Computed values

YSc<sub>2</sub>Pd<sub>4</sub>In(10-10) (R-3m) (4.0 Å film) was studied in HSE (remark: doubtful: it includes the strain energy of another functional's geometry), where its specific surface energy equals 1.30 J m⁻².
The (010) surface of Ca2C2At (C2/c) (8.5 Å film) was studied in r2SCAN+SOC (remark: doubtful: it includes the strain energy of another functional's geometry), where its specific surface energy equals 0.65 J m⁻².
CsSrBiBr<sub>6</sub>(11-20) (P312) (11.5 Å film) was studied in HISS (remark: doubtful: it includes the strain energy of another functional's geometry), where its specific surface energy equals 0.20 J m⁻².
Within r²SCAN, ScNbSi(100) (P4/nmm) (3.8 Å film) is found to have a specific surface energy of 1.89 J m⁻².
TiPdP(001) (Pnma) (7.3 Å film) was studied in GGA-PBEsol, where its specific surface energy equals 1.94 J m⁻².
Within HSE, Ti<sub>2</sub>CuH<sub>2</sub>(100) (I4/mmm) (4.7 Å film) (remark: doubtful: it includes the strain energy of another functional's geometry) is found to have a specific surface energy of 1.93 J m⁻².
Within r²SCAN, the (11-20) surface of BaLaPd2P2 (P-3m1) (4.2 Å film) is found to have a specific surface energy of 1.09 J m⁻².
Within r2SCAN+D4+SOC, the (11-20) surface of HgZnSeTe (P3m1) (6.4 Å film) (remark: doubtful: it includes the strain energy of another functional's geometry) is found to have a specific surface energy of 0.26 J m⁻².
Ti<sub>2</sub>PtAl<sub>3</sub>(10-10) (P6<sub>3</sub>/mmc) (8.9 Å film) was studied in MACE-MPA-0 (machine-learned potential), where its specific surface energy equals 1.59 J m⁻².
Within SCAN+rVV10, Mg<sub>2</sub>Rh<sub>3</sub>In(110) (P4/mmm) (4.4 Å film) (remark: doubtful: it includes the strain energy of another functional's geometry) is found to have a specific surface energy of 1.80 J m⁻².
Within SOGGA, the (100) surface of Ag3PTe4 (Pmn21) (17.3 Å film) (remark: doubtful: it includes the strain energy of another functional's geometry) is found to have a specific surface energy of 0.23 J m⁻².
CoPdNi<sub>2</sub>(11-20) (P-6m2) (3.8 Å film) was studied in HSE (remark: doubtful: it includes the strain energy of another functional's geometry), where its specific surface energy equals 1.29 J m⁻².